Formula	Symmetry	Theory	Formation enthalpy [eV per atom]	measured
tetragonal HgBeTe₂	I4̄2d	DFT-HSE06	-0.4	-
monoclinic Cu₂MgGeTe₃S	Cm	HSE06+D3	-0.4	-
L12 LaSn3	Pm-3m	DFT-r2SCAN	-0.6	formation enthalpy = -60.25 kcal/mol (AuCu3 type, 298 K, DTA)
triclinic Y₁₆Bi₁₅CoO₄₈	P1	DFT-r2SCAN	-2.5	-